Simulation summary

Crystal  Symmetry  Method  Energy of mixing ΔE_mix (reference states: AgInTe2 and CuInTe2, both in space group Pmn21) [meV per atom]
copper silver indium telluride (CuAgIn2Te4)  Pm, monoclinic  SevenNet-0 (machine-learned potential)  -2.078